Simulation summary

The Ca-C pair (Ca_Zr–C_O) in monoclinic zirconia (charge -1, spin 1/2, on the O site with 3 Zr at a mean 2.09 Å, about C1 symmetry, nucleus: Zr with 6 O at 2.05 to 2.31 Å and 1 C at 2.25 Å, 2.25 Å from the atom with the most spin) was studied in DD-PBE0 on HSE06 geometries, where its net spin on the atom (in its Voronoi cell) equals 0.019 electrons.

The Zr-Ti pair (Zr_Hf–Ti_Hf) in ferroelectric orthorhombic hafnium oxide (charge -1, spin 1/2, about C1 symmetry, nucleus: Ti with 7 O at 2.03 to 2.39 Å, part of the defect and with the most spin) was studied in HSE06 (remark: the electron may be partly the host's own), where its net spin on the atom (in its Voronoi cell) equals 0.910 electrons, its net s spin on the atom (in its PAW sphere) equals 0.005 electrons, its net p spin on the atom (in its PAW sphere) equals 0.007 electrons and its net d spin on the atom (in its PAW sphere) equals 0.876 electrons.

The Sc-B pair (Sc_Si–B_C) in 4H-silicon carbide (4H polytype, charge -1, spin 1/2, on the hexagonal site of C and the quasi-cubic site of Si, about Cs symmetry, nucleus: Si with 4 C at 1.88 to 1.89 Å, 3.28 Å from the atom with the most spin) was studied in DD-PBE0 on HSE06 geometries, where its net spin on the atom (in its Voronoi cell) equals 0.002 electrons.

The vacancy-N pair (V_In–N_P) in cubic indium phosphide (F-43m) (charge -2, spin 1/2, about Cs symmetry, nucleus: In with 4 P at 2.53 to 2.60 Å, 6.37 Å from the atom with the most spin, mean of 2 alike) was studied in r²SCAN on HSE06 geometries, where its net spin on the atom (in its Voronoi cell) equals 0.008 electrons.

Within PBEsol on HSE06 geometries, the Sr-F pair (Sr_La–F_O) in hexagonal lanthanum oxide (charge +1, spin 1/2, on the O site with 6 La at a mean 2.73 Å, about C1 symmetry, nucleus: La with 7 O at 2.31 to 2.83 Å, 2.83 Å from the atom with the most spin) (remark: a lower, rearranged state exists) is found to have a net spin on the atom (in its Voronoi cell) of -0.003 electrons.

The Se-S pair (Se_Si–S_Si) in diamond cubic silicon (Fd-3m) (charge +1, spin 1/2, about C3v symmetry, nucleus: Si with 4 Si at 2.35 to 2.37 Å, 5.9 Å from the atom with the most spin, mean of 6 alike) was studied in HSE06 (remark: probably depends on the cell's size; sensitive to the k-mesh), where its net spin on the atom (in its Voronoi cell) equals 0.007 electrons, its net s spin on the atom (in its PAW sphere) equals 0.001 electrons and its net p spin on the atom (in its PAW sphere) equals 0.001 electrons.

Within PBEsol on HSE06 geometries, Al-site Pd (Pd_Al) in wurtzite aluminum nitride (P63mc) (charge +2, spin 1/2, about Cs symmetry, nucleus: Pd with 4 N at 1.96 to 2.00 Å, part of the defect and with the most spin) is found to have a net spin on the atom (in its Voronoi cell) of 0.344 electrons.

Within r²SCAN on HSE06 geometries, the Ta-Sc pair (Ta_Hf–Sc_Hf) in ordered Hf0.5Zr0.5O2 (Pc) (polar orthorhombic phase, Hf and Zr in alternate (001) planes, charge +1, spin 1/2, about C1 symmetry, nucleus: Ta with 7 O at 1.92 to 2.24 Å, part of the defect, 4.35 Å from the atom with the most spin) is found to have a net spin on the atom (in its Voronoi cell) of 0.000 electrons.